Computed values

Ti₅Fe₄Ni (P4/mmm) by DFT-r2SCAN -> average volume per atom 13.1 Å³/atom
Cs₃K₂InCl₆ (C2/m) by r²SCAN+rVV10 -> average volume per atom 35.7 Å³/atom